| Compound | Symmetry | Theory | Remark | ρ [g/cm3] | lab value |
|---|---|---|---|---|---|
| InTeSe3 | P21/m | r2SCAN+rVV10 | - | 5.72 | - |
| Ca2ZnCrN4 | Pmn21 | r2SCAN | elastically unstable | 3.98 | - |
| tetragonal BaIrPdAs<sub>2</sub> | No. 119 | r2SCAN | elastically unstable | 8.79 | - |
| monoclinic SrPtF<sub>5</sub> | No. 15 | r2SCAN | - | 5.16 | - |
| BaIn2HfF8 | P2/m | r2SCAN | - | 5.12 | - |
| orthorhombic SrAg<sub>2</sub>GeS<sub>4</sub> | No. 31 | r2SCAN+rVV10 | - | 4.46 | SrAg2GeS4 (tetragonal, I-42m): density = 4.688 g/cm³ (calculated from X-ray cell) |
| hexagonal MoS<sub>2</sub> | No. 187 | r2SCAN+rVV10 | elastically unstable | 4.48 | MoS2 (hexagonal, P63/mmc): density = 5060 kg/m³, or 5.06 g/cm³ (298 K) |
| K3DyV2O8 | P-3m1 | r2SCAN | - | 3.71 | - |
| orthorhombic TaRhCu | No. 40 | r2SCAN | - | 13.2 | - |
| tetragonal Pu(IO<sub>3</sub>)<sub>4</sub> | No. 86 | r2SCAN+rVV10 | - | 6.24 | - |
| tetragonal CaNiSb<sub>2</sub> | No. 129 | r2SCAN | - | 6.07 | - |
| tetragonal LaPtCuAl<sub>2</sub> | No. 129 | r2SCAN | - | 7.81 | - |